DFT results

PBE0@PBE predicts that Zn4S3Se (#156) ((0001) in-plane biaxial strain of -2%) has a calculated energy gap of 3.2 eV.

PBE predicts that rhombohedral BiAlO3 (R3c) has a calculated energy gap of 2.5 eV.